According to HISS, a 2D sheet of ordered InTe0.5Se0.5 (Cm, #8) (thickness 1 layer) (remark: doubtful) has an ionization energy of 5.90 eV. According to PBEsol+DMFT, the (1 1 0) facet of CoPdNi2 (P4/mmm, #123) (t_film = 3.6 Å) has a theoretical bandgap energy of 0.00 eV. At the r2SCAN level, the (001) surface of Ag2ZnF5 (Cmcm) (15.9 Å film) shows a surface energy per unit area of 0.27 J m⁻². At the PBEsol level, a (110) film of Zr3AlN (about 10 Å thick, with Ga for the outermost Al) shows a work function Φ of 3.27 eV. According to rVV10, CdHg5S6 (P1, #1) has a theoretical maximum gap around the Fermi energy of 1.009 eV and a theoretical HOMO-LUMO gap of 1.009 eV. According to r2SCAN, Y6TaNbO14 (C2, #5) has a B_0 of 147 GPa. According to r2SCAN, a neutral H interstitial in V13Cr3 (Amm2) (32-atom cell) has a mean density of states in a window of roughly ±0.4 eV centred on E_F of 1.263 states/eV per atom. According to r2SCAN, ScPd6PbGe (P-6, #174) has a ρ of 10.73 g/cm^3, an average nearest-neighbour interatomic distance of 2.650 Å, a unit-cell parameter a of 7.422 Å, a lattice parameter c of 3.124 Å, an average distance between Ge and its 11 nearest neighbours of 2.756 Å and an average distance between Pb and its 11 nearest neighbours of 2.902 Å.